DFT results

tetragonal MoRuNiAl (P4mm) | GGA-PBE (remark: doubtful: it includes the strain energy of another functional's geometry) | formation energy -0.29 eV atom⁻¹
Ga2BP3 (P3m1) | PBE+D3 | formation energy -0.26 eV atom⁻¹
Sr2Bi (I4/mmm) | GGA-PBEsol | formation energy -0.80 eV atom⁻¹
D022 TiAl3 (I4/mmm) | r2SCAN meta-GGA | formation energy -0.44 eV atom⁻¹ [expt.: formation enthalpy -34 kcal/mol]
cubic RuCu2Al (Fm-3m) | PW91 | formation energy -0.02 eV atom⁻¹
cubic TaNb3C4 (Pm-3m) | PET-OMAD-S (machine-learned potential) | formation energy -0.64 eV atom⁻¹
hexagonal Nb2MoN3 (P-6m2) | PET-MAD-S 1.6 (machine-learned potential) | formation energy -1.03 eV atom⁻¹
Heusler TiCu2In | PET-OMAD-S (machine-learned potential) | formation energy -0.15 eV atom⁻¹